DFT results

With MS2, we obtain for CuZr (space group Pm3̄m, #221) an electronic DOS in a window of about ±0.2 eV centered on the Fermi energy of 1.375 states/eV per atom.
Calculations on BeN₂V (space group P6₃/mmc, #194) (keeping the BeMnN₂ lattice) with GGA-PBEsol yield an electronic DOS in a window of about ±0.2 eV centered on the Fermi energy of 0.604 states/eV per atom.
Calculations on FeMnNi₃Pt₃ (space group P4̄m2, #115) (ε_biax = +3% in the (001) plane, all other strains zero) with r2SCAN meta-GGA yield an electronic DOS in a window of about ±0.2 eV centered on the Fermi energy of 0.441 states/eV per atom, a spin polarization ratio near the Fermi energy of -33.29 %, a highest spin magnetic moment among all atomic sites of 4.029 Bohr magnetons, a strain-induced change in total energy of 30.89 meV/atom and a ⟨σ∥⟩ (tension positive) of 11.79 GPa.
With GGA-PBE, we obtain for O₅VW (space group I4mm, #107) an electronic DOS in a window of about ±0.2 eV centered on the Fermi energy of 0.321 states/eV per atom.